{"compound": "MoReSe4", "system": "2D sheet", "method": "revPBE", "N(E) within ~0.2 eV of E_F [states/eV per atom]": 0.422}
{"compound": "Ba2PbGeO6", "space_group": "P4/mmm", "system": "fixed Ba2PbSnO6 cell", "method": "DFT-r2SCAN", "N(E) within ~0.2 eV of E_F [states/eV per atom]": 0.375}
{"compound": "InGaScAs3", "space_group": "I4mm", "method": "DFT-r2SCAN", "N(E) within ~0.2 eV of E_F [states/eV per atom]": 0.371}
{"compound": "SnIn2Te4", "system": "2D sheet", "method": "DFT (LDA)", "N(E) within ~0.2 eV of E_F [states/eV per atom]": 0.247}